Simulation summary

crystal, symmetry, system, method, remark, result
kyanite (Al2SiO5), P-1, "Mg substituting for Al (site 2 of 4), 1 in 8", PBE+D4, "doubtful: the moment doesn't fit the electron count, so bands are partly filled on this k-mesh", total spin magnetic moment of the cell 0.816 Bohr magnetons; maximum spin magnetic moment on a single atom 0.128 Bohr magnetons
monoclinic CdZn4S4Se, "Cm, No. 8", -, PBE, -, calculated largest gap near EF 0.690 eV; calculated energy gap between occupied and unoccupied states 0.690 eV
(11-20) trigonal CSi3 surface, "P3m1, No. 156", 6.8 Å thick, PET-OMAD-S (machine-learned potential), -, surface energy per unit area 0.9 J/m2
trigonal YAl3In2N6, "P3m1, No. 156", "C_N (site 1 of 6), substitution level 1/24", MACE-MPA-0 (machine-learned potential), -, substitution energy E_sub 3.1 eV
monoclinic Sc2InN3, "P2_1/m, No. 11", -, PBEsol, -, formation energy from the elements -1.3 eV per atom
(11-20) trigonal Ag2LiCl2Br surface, "P3m1, No. 156", 7.7 Å thick, PBEsol, -, surface energy per unit area 0.1 J/m2
monoclinic RbAuI3, "C2/m, No. 12", -, r2SCAN, -, electron effective mass 0.33 m_e
GaAlSbBi, -, "(11-20) surface slab, roughly 9 angstroms thick, using the ordered phase's crystallographic axes", PBE, -, electron affinity 3.8 eV
(010) monoclinic Al4PAs3 surface, "Cm, No. 8", 6.0 Å thick, PBE, -, electron affinity 5.1 eV
orthorhombic HfZr3Al12, "Amm2, No. 38", -, r2SCAN, -, formation energy from the elements -0.5 eV per atom
(001) tetragonal W2Mo surface, "I4/mmm, No. 139", 4.7 Å thick, EAM (force field), -, surface energy per unit area 3.2 J/m2
(110) B2 BeNi surface, -, 3.7 Å thick, r2SCAN, -, surface energy per unit area 2.6 J/m2